Formula & Case & Theory & Remark & Ru–C distance in the transition state, breaking bond [Å] & ν$_{imag}$ of the transition state (magnitude, slab frozen) [cm^-1] & q$_{Bader}$(ads) at the TS [e] & ΔZPE‡ (forward) [eV] \\
\hline
reaction Ru(Me-amd)2(CO)2* → Ru(Me-amd)2(CO)* + CO* on Ru(10-15) precovered with 5.9 NH per nm² & 1.69 nm² cell, Me-amd: N,N'-dimethylacetamidinate & rev-vdW-DF2 & the layer rearranges into a higher form than its reference, and a lower one may exist; the search may have missed a lower arrangement of the layer & 2.55 & 205 & -1.16 & 0.00 \\